Computed values

h-boron nitride (P63/mmc), C_B-Be_B complex, at the measured lattice, charge -1, spin 1/2, about Cs symmetry, nucleus: N with 1 C at 1.40 Å and 2 B at 1.44 to 1.46 Å, 1.4 Å from the atom with the most spin by r2SCAN on HSE06 geometries → ¹⁴N nuclear quadrupole coupling constant 1.98 MHz, local spin population from Voronoi analysis 0.012 electrons
wurtzite aluminium nitride (P63mc), Cd_Al, charge 0, spin 1/2, about C3v symmetry, nucleus: N with 4 Al at 1.91 to 1.92 Å, 5.22 Å from the atom with the most spin by r2SCAN on HSE06 geometries → ¹⁴N nuclear quadrupole coupling constant 0.19 MHz, local spin population from Voronoi analysis 0.016 electrons